Calculated properties

Compound  System  Functional  Remark  Quadrupole coupling C_Q of ¹⁷O [MHz]  Field-gradient asymmetry η
amorphous InGaZnO4 with a low mass density of 5.53 g cm⁻³  O atom (bonded to 1 In and 1 Ga; 3.59 Å from the defect) at interstitial H (charge -1; as H on metal; nearest metals Zn at 1.7 Å, In at 1.9 Å, Zn at 3.0 Å, Ga at 3.3 Å and Ga at 3.5 Å)  r²SCAN  such values missed their lab check; a learned potential made the glass; usually not the lowest form at this charge  4.78  0.46